Computed values

According to r2SCAN+rVV10, an unsupported 6-cation-layer HfO₂ (001) slab cleaved from the tetragonal P42/nmc phase (indexed on a 3.6 × 3.6 × 5.2 Å cell, with 2 HF taken up on each face per 25 Å² cell) (remark: not checked against measurements; it may have no barrier to the lower form; sensitive to the arrangement of H; only metastable; the k-mesh can miss a band edge) has a depth of the bulk conduction band minimum below the mean vacuum level of the two faces of 2.74 eV. At the one-shot HSE06 on r2SCAN+rVV10 orbitals and geometries level, an isolated slab with 12 metal-atom layers built from bulk P21/c Hf₀.₅Zr₀.₅O₂ in the (101) orientation (Hf and Zr in alternate planes, bare) (remark: not checked against measurements; the k-mesh can miss a band edge) shows a depth of the bulk conduction band minimum below the mean vacuum level of the two faces of 1.48 eV. According to r2SCAN+rVV10, an unsupported 6-cation-layer ZrO₂ (001) slab cleaved from the tetragonal P42/nmc phase (indexed on a 3.6 × 3.6 × 5.2 Å cell, 1×2 cell, bare) (remark: not checked against measurements; the k-mesh can miss a band edge) has a depth of the bulk conduction band minimum below the mean vacuum level of the two faces of 3.53 eV.